{"formula": "pyrite-type MgTe2", "case": "+0.75% isotropic strain within the (111) plane", "xc": "PET-OMat-S+D3(BJ) (machine-learned potential)", "remark": "without LO-TO splitting", "ω_max(Γ) [1/cm]": 230}
{"formula": "SiGe5P8", "sg": "Pm, No. 6", "xc": "PBE0", "calculated band gap [eV]": 1.11}
{"formula": "SiC", "sg": "Amm2, No. 38", "case": "+1% isotropic strain within the (001) plane", "lab value": "unstrained SiC (cubic, F-43m): smallest direct gap = 6.0 eV (300 K)", "xc": "DFT (LDA)", "calculated lowest direct bandgap [eV]": 0.301}
{"formula": "Hf3Zr3Al2N2", "sg": "Amm2", "case": "+2.4% biaxial strain in the (100) plane", "xc": "DFT (PBEsol)", "electronic density of states near the Fermi level (within about 0.2 eV) [states/eV per atom]": 0.529, "elastic strain energy [meV/atom]": 16.01, "mean in-plane stress (negative in compression) [GPa]": 6.302}
{"formula": "NbWTi2O8", "sg": "Cm", "xc": "WC", "calculated band gap [eV]": 0.00}
{"formula": "Cd3S2Se", "sg": "P-3m1, No. 164", "xc": "DFT (LDA)", "V/N [Å³ per atom]": 19.8}
{"formula": "AuInSe2", "sg": "I4/mcm, No. 140", "xc": "DFT (PBEsol)", "remark": "doubtful", "electronic density of states near the Fermi level (within about 0.2 eV) [states/eV per atom]": 0.181}
{"formula": "LuAlO3", "sg": "R3c", "case": "+1.6% biaxial strain in the (0001) plane", "xc": "LAK", "V/N [Å³ per atom]": 10.5}